Computed values

AlInP₂ [P-4m2], In-site Pt (Pt_In) by DD-RSH-CAM => closest platinum–phosphorus distance, charge state +1 2.34 Å, off-center distance of the Pt dopant, charge state +1 0.02 Å, closest platinum–phosphorus distance, charge state 0 2.34 Å, off-center distance of the Pt dopant, charge state 0 0.04 Å, closest platinum–phosphorus distance, charge state -1 2.38 Å, off-center distance of the Pt dopant, charge state -1 0.01 Å